First-principles data

compound & symmetry & case & method & volume per atom [Å³/atom] \\
\hline
rhombohedral Al1 Ta1 W6 & R$\bar{3}$m & - & optB88-vdW & 16.2 \\
In3Al2Sb2As3 & Imm2 & +2% biaxial strain in the (010) plane & N12 & 28.8 \\
tetragonal Al1 Fe1 Ga1 & I4mm & pressure: 4 GPa & DFT-HSE06 & 12.2 \\
bulk Janus 2H-MoSSe & - & - & rev-vdW-DF2 & 18.7 \\